DFT results

The (110) surface of MgTiTa (P4/nmm) (6.9 Å film) was studied in PBEsol, where its vacuum work function equals 4.20 eV. A thin film exposing the (010) face of Ti$_{5}$In (with a thickness of about 12 Å) was studied in PBEsol, where its vacuum work function equals 4.11 eV.